DFT results

formula  space group  system  theory  result
InNbO4  Pnc2  -1.2% biaxial strain in the (001) plane  PET-OMat-S (machine-learned potential)  energy relative to the unstrained cell 2.927 meV/atom; mean in-plane stress, positive in tension -3.078 GPa
Si  Ia-3  -3% biaxial strain in the (001) plane  PET-OMat-S (machine-learned potential)  energy relative to the unstrained cell 19.07 meV/atom; mean in-plane stress, positive in tension -5.620 GPa
ordered Cd0.2Mg0.8S0.8Se0.2  I-4m2  (110) biaxial strain, ε = -4.5%  GGA-PBEsol  energy relative to the unstrained cell 16.13 meV/atom; mean in-plane stress, positive in tension -2.572 GPa
Cd5HgSe4Te2  P3m1  under uniaxial strain of +1.5% in the [11-20] direction  MACE-MPA-0+D3(BJ) (machine-learned potential)  energy relative to the unstrained cell 0.700 meV/atom; uniaxial stress, positive in tension 0.479 GPa
PdAgO2  Pmmm  (001) biaxial strain, ε = +1%  MACE-MPA-0 (machine-learned potential)  energy relative to the unstrained cell 1.228 meV/atom; mean in-plane stress, positive in tension 1.421 GPa
SnGeSiO6  P312  -4.5% biaxial strain in the (0001) plane, other dimensions held  rigid-ion Morse (force field)  energy relative to the unstrained cell 90.86 meV/atom; mean in-plane stress, positive in tension -36.29 GPa
Cd3Hg2Se5  R3m  -1% biaxial strain in the (10-10) plane  PBEsol+D3(BJ)  energy relative to the unstrained cell 1.415 meV/atom; mean in-plane stress, positive in tension -0.600 GPa
ordered In0.25Ga0.5Al0.25P  P-4m2  (001) biaxial strain, ε = +1%  SevenNet-0 (machine-learned potential)  energy relative to the unstrained cell 1.405 meV/atom; mean in-plane stress, positive in tension 1.020 GPa
ordered In0.5Al0.5P0.75As0.25  P-4m2  under uniaxial strain of +3% in the [110] direction  GFN1-xTB (tight binding)  energy relative to the unstrained cell 3.595 meV/atom; uniaxial stress, positive in tension 1.675 GPa
SnSi6C  Pm  -0.75% biaxial strain in the (100) plane  HSE  energy relative to the unstrained cell 1.589 meV/atom; mean in-plane stress, positive in tension -1.871 GPa
ordered In0.2Al0.8Sb0.2As0.8  Imm2  (001)-plane biaxial strain: +1.5%, cell clamped out of plane  r²SCAN  energy relative to the unstrained cell 5.219 meV/atom; mean in-plane stress, positive in tension 2.144 GPa
zinc-blende beryllium sulphide  F-43m  (111) biaxial strain, ε = +2%  GAM  energy relative to the unstrained cell 7.221 meV/atom; mean in-plane stress, positive in tension 3.981 GPa
Al5C3N  P6_3mc  (10-10) biaxial strain, ε = -1.5%  PET-MAD-S 1.6 (machine-learned potential)  energy relative to the unstrained cell 5.710 meV/atom; mean in-plane stress, positive in tension -5.483 GPa
KTlSeS  Ima2  +2.25% axial strain along [010] at fixed cross-section  MS-PBEl  energy relative to the unstrained cell 1.094 meV/atom; uniaxial stress, positive in tension 0.573 GPa
MgBeGe2P4  I-4  (110) biaxial strain, ε = +2%  GGA-PBEsol  energy relative to the unstrained cell 7.635 meV/atom; mean in-plane stress, positive in tension 3.081 GPa
bcc molybdenum  -  under uniaxial strain of +1.5% in the [001] direction  PET-MAD-S 1.6 (machine-learned potential)  energy relative to the unstrained cell 2.688 meV/atom; uniaxial stress, positive in tension 3.665 GPa